{"formula": "La2ScInO6", "sg": "No. 14", "case": "P = 3 GPa", "xc": "evGW0@r2SCAN", "theoretical band gap [eV]": 5.93}